Computed values

* α-cristobalite SiO₂(101) with 4.9 Q3 silanols (single Si-OH) per nm², reaction O-AlMe(OiPr)* + H → O-AlMe* + iPrOH (ligand's removal by a hydrogen atom; following O-H* + AlMe2(OiPr) → O-AlMe(OiPr)* + CH4; the grafted Al is bonded to one O and one OH of the surface), 1.63 nm² cell: transition-state theory on r2SCAN+rVV10 (remark: not checked against measurements; the products lie above the transition state) log10 of the rate of crossing the barrier in s⁻¹ (from the gas at 1 Torr, per free site, 100 °C) -7.6, log10 of the rate of crossing the barrier in s⁻¹ (from the gas at 1 Torr, per free site, 200 °C) -4.9, log10 of the rate of crossing the barrier in s⁻¹ (from the gas at 1 Torr, per free site, 300 °C) -3.2, log10 of the rate of crossing the barrier in s⁻¹ (from the gas at 1 Torr, per free site, 400 °C) -1.9
* amorphous InGaZnO4 (cooled at 270 K/ps), hydroxyl's O at interstitial H (charge +1): r2SCAN with half a core hole (remark: such values missed their lab check; a learned potential made the glass; some sites include a lasting rearrangement of the glass) onset of the O K-edge absorption (where the cross-section reaches 0.25 Mb, with 1 eV broadening, calibrated to ZnO's measured peak, mean over the 3 sites where it's bonded to 1 In, 1 Ga and 1 Zn) 533.89 eV, centroid of the O K-edge absorption (over 528 to 548 eV, with 1 eV broadening, calibrated to ZnO's measured peak, mean over 16 sites) 540.15 eV, centroid of the O K-edge absorption (over 528 to 548 eV, with 1 eV broadening, calibrated to ZnO's measured peak, lowest of 16 sites) 539.76 eV, centroid of the O K-edge absorption (over 528 to 548 eV, with 1 eV broadening, calibrated to ZnO's measured peak, highest of 16 sites) 540.65 eV, scatter (1σ) of the centroid of the O K-edge absorption (over 16 sites) 0.26 eV, centroid of the O K-edge absorption (over 528 to 548 eV, with 1 eV broadening, calibrated to ZnO's measured peak, mean over the 3 sites where it's bonded to 2 In and 1 Zn) 539.93 eV